Simulation summary

tetragonal RbNiC2N2Br [I4/mmm, #139]
functional: HSE06
computed widest gap near the Fermi level: 3.345 eV
computed gap between filled and empty levels: 3.345 eV
largest spin moment on one atom: 1.657 μB

tetragonal Ti5In2Bi [I4/mmm, #139]
functional: HSE06
computed band gap: 0.0 eV

monoclinic ScIn2Ga3N6 [Cm, #8], neutral N vacancy (site 1 of 6), pure-element reservoirs, 36-atom supercell
functional: mBEEF
remark: doubtful: it includes the strain energy of another functional's geometry
defect formation energy: 2.4 eV

rhombohedral HgZn3S3Se [R3m, #160], neutral Zn on the Hg site, pure-element reservoirs, 32-atom supercell
functional: PBEsol
defect formation energy: -1.3 eV

orthorhombic In3GaAs2Sb2 [Pmm2, #25]
functional: r²SCAN+D3(BJ)-ATM+SOC
computed gap between filled and empty levels: 0.034 eV

Rh2ZnSn4 [R-3m], (10-11) surface, 3.7 Å film
functional: HSE06
remark: doubtful: it includes the strain energy of another functional's geometry
surface energy: 0.9 J/m2

trigonal In5AlN3P3 [P3m1, #156], neutral In on the P site (site 3 of 3), simulation box of 36 atoms
functional: r²SCAN
density of states within about 0.4 eV of the Fermi level: 0.142 states/eV per atom

Hf5TaC6 [C2/m], (010) surface, 14.6 Å film
functional: r²SCAN
density of states within about 0.2 eV of the Fermi level: 0.248 states/eV per atom

hexagonal Sc2ZrS3 [P6_3/mmc, #194], neutral Sc self-interstitial, simulation box of 36 atoms
functional: r²SCAN+SOC
density of states within about 0.4 eV of the Fermi level: 0.490 states/eV per atom

LiMg2ScTe4 [Fmm2]
functional: r²SCANh
computed band gap: 3.1 eV

monoclinic Ir3Rh3Co10 [C2, #5]
functional: SOGGA
computed band gap: 0.0 eV

monoclinic SnSi11 [Pm, #6], B atom occupying a Si lattice site (site 6 of 11), 1 out of 22
functional: r²SCAN
substitution energy: 1.0 eV

rhombohedral GaAl6P4As3 [R3m, #160], neutral H interstitial, pure-element reservoirs, 42-atom supercell
functional: LDA
remark: doubtful: it includes the strain energy of another functional's geometry
defect formation energy: 1.4 eV

Cs2SnCl2I2 [I4/mmm], (100) surface, 13.8 Å film
functional: TM
remark: doubtful: it includes the strain energy of another functional's geometry
surface energy: 0.2 J/m2

tetragonal SrMgRh2Ge2 [P4mm, #99], neutral Rh on the Mg site, simulation box of 24 atoms
functional: HSE03
density of states within about 0.4 eV of the Fermi level: 0.299 states/eV per atom

tetragonal RuIn3 (100) surface [P4_2/mnm, #136], slab thickness = 17.5 Å
functional: vdW-DF3-opt2
computed band gap: 0.0 eV